First-principles data

crystal	case	functional	remark	mean energy of the third-lowest majority-spin W d level in the conduction band (above the valence band edge) [eV]	bottom of the third-lowest majority-spin W d level in the conduction band (above the valence band edge) [eV]	top of the third-lowest majority-spin W d level in the conduction band (above the valence band edge) [eV]	filling of the third-lowest majority-spin W d level in the conduction band [%]	share on W of the third-lowest majority-spin W d level in the conduction band [%]
SnO2 (P42/mnm) with W on 6.25% of the Sn sites (1.7×10²¹ cm⁻³)	periodic array of neutral dopants, at the undoped r2SCAN lattice, no spin-orbit coupling	r²SCAN	not checked against measurements; dopant states pin the Fermi level, so the carrier count is an estimate	3.63	3.59	3.77	0.0	72